Calculated properties

Y2PdAg in P4/mmm, #123 (+2% biaxial strain in the (110) plane) was studied in DFT-r2SCAN (remark: without LO-TO splitting), where its highest optical phonon frequency at Γ equals 164 1/cm.

Within DFT-PBEsol, Ga2PBi in I-42d, #122 is found to have a heat of formation of -0.13 eV per atom.

Within DFT-r2SCAN, BaPb2V6O18 in C2, #5 (+3% shear strain between [001] and [010]) is found to have a lowest zone-center optical phonon frequency (negative if imaginary) of 31.03 1/cm.

BeCu2SnTe4 in I-4, #82 (-2.4% uniaxial strain along [100]) was studied in DFT-r2SCAN (remark: without LO-TO splitting), where its highest optical phonon frequency at Γ equals 426 1/cm.